Computed values

r2SCAN ΔSCF on r2SCAN+rVV10 geometries gives an F atom (bonded to Si of the surface) of reacted WF6 (split into F5W (on O) and F (on Si)) on dried amorphous SiO2, with strained, exposed Si and 1.4 free OH per nm² (coverage 0.69 per nm²) (remark: its lab check passed, but had no case like this; one small patch, and a learned potential made the glass; the surface is metastable, as it has a lower form; other products may be lower) a core-level F 1s binding energy (from the vacuum level of the adsorbate-free surface, calibrated to one measured line) of 692.64 eV.